Q: What does HSE06 on r2SCAN geometries give for an O atom (bonded to 2 In and 1 Ga at 1.85 to 2.19 Å) (the lower in coupling of 2 such) in amorphous InGaZnO4 (quenched structure 1, no defects) (remark: such values missed their lab check; a learned potential made the glass)?
A: The ¹⁷O NMR quadrupolar coupling parameter C_Q is 4.40 MHz.